Within B3LYP-D4/C-PCM, the second transition state in the aqueous cleavage of the Si-N bond of Si(NHSiH3)2(NH2)-NH2 (a cluster model of silicon nitride) by F⁻ with NH4⁺ (3 further explicit waters, etchant at 1 mol/L, its parts already together, associative path; at this point: Si-N breaks) is found to have a d(Si–N) for the bond to the leaving group of 2.730 Å and a magnitude of the imaginary frequency ν‡ of 93 cm-1.
Within r2SCAN, the 18 O atoms (those within 4 Å of the defect) at an O vacancy holding two H (charge 0; as two H on metals; the missing O was bonded to 1 Ga and 3 Zn; nearest metals Ga at 1.6 Å, Zn at 2.1 Å, Zn at 2.2 Å, Zn at 2.7 Å and Zn at 3.4 Å) in amorphous InGaZnO_x (In/Ga/Zn molar ratio 1/3/6) (remark: not checked against measurements; a learned potential made the glass) is found to have an average initial-state O 1s BE shift vs. the same atoms in the defect-free cell of -0.07 eV.
Within PBEsol ΔSCF on r²SCAN+rVV10 geometries, a P atom (bonded to 3 Cl, and to 2 Si of the surface) of intact adsorbed PCl3 on clean NiSi(010) (Pnma setting, b the shortest axis) (at a coverage of 0.89/nm²) (remark: not checked against measurements; the thin slab distorts; the surface is metastable, as it has a lower form; at best metastable, as a reacted form is lower) is found to have an EB(P 2p3/2) + Φ(adsorbate-free surface) − EB(P 2p3/2 of P bonded to 3 Cl in gas-phase PCl3) of -4.05 eV.
A surface O atom (bonded to Si, and to Sb of the adsorbate; 0.3 Å below the adsorbate-free surface's top heavy atom; one of 2 alike) beside the adsorbed product of the step O-H* + O-Sb(OEt)2* → (O)2Sb(OEt)* + EtOH (earlier: Sb(OEt)3 binds at O-H and loses OEt as EtOH) on amorphous SiO2 with a surface OH density of 4.1 nm⁻² (at a coverage of 0.69/nm²) was studied in r²SCAN ΔSCF on r²SCAN+rVV10 geometries (remark: its lab check passed, but had no case like this; one small patch, and a learned potential made the glass; the surface is metastable, as it has a lower form; the product may have lower forms), where its initial-state part of BE(O 1s) − BE(substrate O 1s) equals -0.57 eV.
the reaction AlH(CH3)2* → AlH(CH3)* + CH3* on Al/Sc-terminated Al3Sc(111) precovered with 2.5 (MeCp) per nm² (2.03 nm² cell) was studied in optB88-vdW//rev-vdW-DF2 (remark: the same calculation in rev-vdW-DF2 missed its lab check on clean surfaces' barriers; the surface itself rearranges; the layer rearranges into a higher form than its reference, and a lower one may exist; may include a further rebuilding of the surface), where its Ea from the adsorbed reactant equals 0.55 eV.
Within r²SCAN+rVV10, rutile TiO2 with 3 P for Ti and 1 Li for Ti in 16 formula units (lowest arrangement found, stress-free, space group P1) (remark: not checked against measurements; the rutile cell can't hold a distortion that may lower it) is found to have a greatest distance of any O atom from its ideal site of 0.98 Å.
gaseous Mn(CO)2(CNMe) (name: dicarbonyl(methyl isocyanide)manganese) was studied in ωB97M-V//ωB97X-D3(BJ) (remark: not checked against measurements; spin-contaminated), where its adiabatic EA equals 1.00 eV.
The P–B complex (P_Si–B_C) in 3C-silicon carbide (F-43m) (3C polytype, charge +1, spin 1/2, about Cs symmetry, nucleus: C with 4 Si at 1.88 to 1.89 Å, 3.08 Å from the atom with the most spin, mean of 2 alike) was studied in DD-PBE0 on HSE06 geometries (remark: probably depends on the cell's size), where its ¹³C isotropic hyperfine parameter a_iso equals 1.88 MHz, its dipolar part of the ¹³C hyperfine interaction, (A∥ − A_iso)/2 equals 2.55 MHz and its spin density integrated over the atom's Voronoi cell equals 0.022 electrons.